Calculated properties

crystal & space group & case & theory & remark & ionization potential (IP) [eV] \\
\hline
Ga2SeS & P-3m1 & sheet, 1 layer & rev-vdW-DF2 & doubtful & 6.1 \\